compound, space group, case, theory, remark, result
A15 niobium-tin, -, "Zr incorporated on the Nb sublattice (Zr_Nb), doped with 4.17% zirconium", r2SCAN, "doubtful: the average over energy may be far from the value at the Fermi level itself, and can even change the other way", N(E) within ~0.4 eV of EF 1.102 states/eV per atom
thortveitite-type In2Ge2O7, C2/m, "(110) surface, 5.3 Å film", PBE, -, surface energy per unit area 0.8 J m⁻²
ordered PbS0.5Se0.5, No. 166, "(11-20) slab, film 4.2 angstroms in thickness", LDA, doubtful: it includes the strain energy of another functional's geometry, surface energy per unit area 0.4 J m⁻²
Ba2ZrSnO6, Fm-3m, "neutral Sn-on-Zr antisite, 40-atom cell", r2SCAN, -, average outward movement of the atoms coordinating the defect site -0.019 Å; maximum host-atom displacement Δr_max 0.019 Å
Hf2ZrSe6, No. 162, "freestanding sheet, 3-layer slab", PBE0@PBE, -, electron affinity (EA) 4.5 eV
hafnium disulfide, No. 29, -, PBEsol, -, V/N 19 Å³/atom
tantalum pentoxide, No. 65, "P incorporated on the O sublattice (P_O) (site 3 of 3), doped with 20% phosphorus", PBE, -, a-axis lattice constant 3.865 Å; b 15.29 Å; lattice parameter c 3.892 Å; mean distance between the dopant and its 2 nearest neighbours 2.447 Å; per-atom volume change ΔV/V0 16.28 %
SnGe2SiO8, No. 44, -, PW91, -, electron band mass 0.25 m_0